{"formula": "L11 PtCu(10-10) surface", "case": "5.5 Å thick layer", "xc": "LDA", "work function [eV]": 5.28}
{"formula": "alpha-titanium(11-20) surface", "sg": "P6_3/mmc, no. 194", "case": "5.9 Å thick layer", "measured": "Ti (hcp, P63/mmc): work function = 4.33 eV", "xc": "GGA-PBEsol", "work function [eV]": 2.60}
{"formula": "TaNbC2(11-20) surface", "sg": "P-6m2, no. 187", "case": "3.7 Å thick layer", "xc": "r²SCAN", "remark": "doubtful", "work function [eV]": 4.00}
{"formula": "Ba2SrPt3Sb3(10-10) surface", "sg": "R32, no. 155", "case": "6.8 Å thick layer", "xc": "optB88-vdW", "work function [eV]": 2.87}
{"formula": "NiS2", "sg": "Pnma", "case": "(001) surface, 11.1 Å film", "xc": "WC", "work function [eV]": 5.02}
{"formula": "actinium dihydride(1 1 1) surface", "sg": "Fm-3m, no. 225", "case": "10.1 Å thick layer", "xc": "r²SCAN", "work function [eV]": 2.32}
{"formula": "Nb2Cr2CN(0 1 0) surface", "sg": "P2_1/m, no. 11", "case": "7.6 Å thick layer", "xc": "GGA-PBEsol", "remark": "doubtful", "work function [eV]": 4.03}
{"formula": "face-centered cubic magnesium(0 0 1) surface", "case": "6.8 Å thick layer", "measured": "Mg (P63/mmc): work function = 3.63 eV (contact potential)", "xc": "GGA-PBE", "work function [eV]": 3.38}
{"formula": "Zr2TeSe3", "case": "nanosheet", "xc": "GGA-PBEsol", "work function [eV]": 5.10}
{"formula": "TiPdSi2", "sg": "P21/m", "case": "(010) surface, 7.0 Å film", "xc": "r2SCAN+rVV10", "work function [eV]": 4.62}
{"formula": "cubic zirconium carbide(1 1 0) surface", "case": "8.3 Å thick layer", "measured": "ZrC (Fm-3m): work function = 3.8 eV", "xc": "GGA-PBE", "work function [eV]": 3.51}
{"formula": "AgTe2Se(1 0 0) surface", "sg": "I4/mmm, no. 139", "case": "11.7 Å thick layer", "xc": "GGA-PBE", "work function [eV]": 5.20}
{"formula": "ZrTaC2(11-20) surface", "sg": "R-3m, no. 166", "case": "4.8 Å thick layer", "xc": "GGA-PBEsol", "work function [eV]": 3.81}
{"formula": "CoCdAs", "sg": "P4/nmm", "case": "(100) surface, 4.0 Å film", "xc": "GGA-PBEsol", "work function [eV]": 4.52}
{"formula": "Pt2GeSi", "sg": "Pmma", "case": "(100) surface, 5.0 Å film", "xc": "revPBE", "work function [eV]": 4.62}
{"formula": "AuSn2(0 0 1) surface", "sg": "Pbca, no. 61", "case": "11.8 Å thick layer", "xc": "GGA-PBEsol", "work function [eV]": 4.35}